Calculated properties

Zr (space group #194), vacancy-mediated migration of Li, substituting for Zr, as a complex with a vacant Zr site; PBEsol on r2SCAN geometries (remark: the same calculation in r2SCAN missed its lab check on differences between solutes); Q with thermal equilibrium vacancies: 2.66 eV; Q at fixed vacancy concentration: 0.48 eV